Task: estimate the DFT-PBEsol result for an interstitial Si atom in c-boron arsenide (in the q = +2 charge state) (remark: from a small supercell, whose images affect the defect strongly).
Answer: radial distance R of the 4 nearest B atoms from Si 2.08 Å, harmonic silicon–boron stretch constant for the 4 closest boron atoms 5.2 eV/Å², radial distance R of the 6 nearest As atoms from Si 2.55 Å and harmonic silicon–arsenic stretch constant for the 6 closest arsenic atoms 5.8 eV/Å²

Q: What does r2SCAN on HSE06 geometries give for Zn on the Ga site in monoclinic InGaZnO4 (IGZO) (No. 10) (Ga and Zn ordered in rows, charge 0, spin 1/2, about Cs symmetry, nucleus: Zn with 5 O at 1.96 to 2.17 Å, 2.07 Å from the atom with the most spin, mean of 2 alike) (remark: the isotropic part lacks core polarization)?
A: The isotropic hyperfine coupling constant of ⁶⁷Zn is -14.2 MHz and the ⁶⁷Zn dipolar hyperfine coupling T (A∥ = a_iso + 2T) is -1.44 MHz.

Task: estimate the rev-vdW-DF2 result for CH3CH2OH(a) → CH3CHOH(a) + H(a) on the Ir(111) surface with a preadsorbed fluorine density of 11.6 atoms/nm² (surface cell area 1.03 nm²) (remark: this method missed its lab check on clean surfaces' barriers; any barrier to entering the layer is left out).
Answer: apparent activation energy relative to the gas-phase reactant -1.44 eV

Q: What does DFT-PBEsol give for Zn and Hf co-doped wurtzite AlN (25% and 25% of cation sites, respectively) (stress-free, Al24Zn12Hf12N48 SQS supercell, one configuration) (remark: the same calculation in r2SCAN+rVV10 missed its lab check)?
A: The high-frequency dielectric constant perpendicular to the c axis is 6.01 and the high-frequency relative permittivity ε_∞ along c is 6.33.

Q: What does rev-vdW-DF2 on r2SCAN+rVV10 geometries give for one CO2 molecule in B- and P-doped silica glass with B:P:Si = 3:2:14 (simulated as Si28B6P4O75) (at the bottleneck of one cell, ring of 6 Si, 2 B and 8 O atoms, centered 2.46 Å from the nearest atom of the unperturbed glass, shortest contact O–O 2.51 Å) (remark: not checked against measurements; the glass is a bond-switching model)?
A: The permeation energy barrier ΔE_perm (top of the easiest pathway through the glass, with the free gas as zero) is 1.02 eV and the overall diffusion barrier along the optimal minimum-energy path (MEP) through the glass, referenced to the lowest-energy site is 1.40 eV.

Q: What does rev-vdW-DF2 give for Al(C2H5)3 adsorbed on Al-terminated θ-CuAl2(001) precovered with 15.7 Al per nm² (1.46 nm² cell)?
A: The nearest-neighbor distance from adsorbate Al to surface Al is 2.67 Å, the shortest interfacial C–Al bond, adsorbate C to surface Al is 2.14 Å, the longest aluminum-carbon bond length in the adsorbate is 2.29 Å and the C-C bond length of the adsorbed species is 1.54 Å.

Q: What does HSE06 on r2SCAN geometries give for a Ga atom (bonded to 4 O; 3.48 Å from the defect) at interstitial H (charge -1; as H on metal; nearest metals In at 1.8 Å, Zn at 2.0 Å, In at 2.8 Å, Ga at 2.9 Å and Zn at 3.2 Å) in amorphous indium gallium zinc oxide with an atomic ratio of In:Ga:Zn = 1:3:2 (remark: such values missed their lab check; a learned potential made the glass; usually not the lowest form at this charge)?
A: The ⁷¹Ga quadrupole coupling constant (C_Q) is -10.8 MHz.

Q: What does r2SCAN+rVV10 give for a freestanding (011)-oriented Hf0.5Zr0.5O2 thin film 8 cation layers thick, cut from the ferroelectric orthorhombic Pca2_1 phase (2 H2O adsorbed for every 37 Å² of each face, alternately stacked Hf and Zr planes, polar direction parallel to c) (remark: not checked against measurements; it may have no barrier to the lower form; sensitive to the arrangement of H; only metastable)?
A: The vacuum-level shift on going from the negatively to the positively polarised face is -2.14 eV.